DFT results

Within HSE06 hybrid DFT, AlZnPS (R3m, No. 160) (+2% biaxial strain in the (10-10) plane) is found to have a computed smallest valence-to-conduction band gap at the same k-point of 2.876 eV.